Computed values

crystal & space group & case & functional & remark & result \\
\hline
TaY$_{3}$O$_{7}$ & No. 2 & - & HSE06 hybrid DFT & - & lattice constant a 6.322 Å; lattice constant b 6.438 Å; lattice constant c 7.529 Å \\
(001) GaScMg surface & No. 62 & film thickness 16.6 Å & DFT (PBEsol) & - & work function 3.9 eV \\
TlCaI$_{3}$ & No. 11 & atomically thin sheet, 1 ML & HSE06 hybrid DFT & - & mean electron mass 1.30 m_e \\
Ga$_{3}$P$_{2}$As & No. 12 & - & r²SCAN+D3(BJ) & - & calculated widest gap near the Fermi level 0.818 eV; calculated gap between filled and empty levels 0.818 eV \\
baddeleyite (zirconium dioxide) & - & Mo on the Zr site, 1 out of 8 & GW (G0W0 from r²SCAN) & - & calculated gap between filled and empty levels 2.804 eV \\
Hf2PdCu2 & P4/mbm & (100) surface, 13.6 Å film & DFT-LDA & - & density of states within about 0.2 eV of the Fermi level 0.851 states/eV per atom \\
In$_{2}$Mg$_{7}$ & No. 162 & - & MACE-MPA-0 (machine-learned potential) & without LO-TO splitting & top optical phonon 193 cm-1 \\
FeCu$_{2}$SiSe$_{4}$ & No. 42 & neutral Si vacancy defect, 32-site supercell & DFT (PBEsol) & doubtful: the moment doesn't fit the electron count, so bands are partly filled on this k-mesh & net spin moment of the cell 0.634 μB; largest spin moment on one atom 3.095 μB \\
SnMn$_{2}$S$_{6}$ & No. 12 & - & r²SCAN+rVV10 & - & energy of formation -0.8 eV/atom \\
PdPt$_{2}$Ge & No. 69 & neutral Pt vacancy defect (13-fold site), pure-element reservoirs, 32-atom supercell & PET-MAD-S 1.6 (machine-learned potential) & - & defect formation energy 0.8 eV \\
full-Heusler SnRu$_{2}$Zr & - & Al on the Sn site, 1 out of 8 & r2SCAN meta-GGA & - & substitution energy -0.6 eV \\
Ga$_{3}$InAg$_{4}$La$_{2}$ & No. 115 & Si on the In site, 1 out of 4 & PET-MAD-S 1.6 (machine-learned potential) & - & substitution energy 0.1 eV \\
B2 CuPd & No. 221 & Al on the Cu site, 1 out of 16 & r²SCAN+SOC & - & substitution energy -2.7 eV \\
CuO$_{2}$Br & No. 166 & - & DFT (PBEsol) & - & net moment 0.1 μB/atom \\
Al$_{2}$GaAs$_{3}$ & No. 31 & - & PET-OMAD-S (machine-learned potential) & - & shear modulus (Hill average) 36.55 GPa; Young's modulus (Hill average) 92.58 GPa; Poisson's ratio (Hill average) 0.267; Vickers hardness (empirical estimate) 5.519 GPa; longitudinal speed of sound in a polycrystal 5.216 km/s; transverse speed of sound in a polycrystal 2.943 km/s \\
V$_{4}$CaO$_{10}$ & No. 6 & Ti on the vanadium site (site 2 of 4), 1 out of 8 & r2SCAN meta-GGA & - & density of states within about 0.4 eV of the Fermi level 0.176 states/eV per atom; spin polarisation near the Fermi level -2.25 %; net spin moment of the cell 0.198 μB; largest spin moment on one atom 0.603 μB \\